DFT results

Crystal  Case  Method  Remark  Migration barrier of the interstitial F (along [-111]) [eV]  Migration barrier of the interstitial F (along [1-12]) [eV]
F diffusion along the coincidence interface of Mo(110) with Ti-terminated TiN(111)  matched at 14:13 surface cells, rotated by 0.8°, TiN strained by 0.2% and -2.7%  RPBE  the same calculation in r2SCAN missed its lab check; an idealized interface  1.20  1.20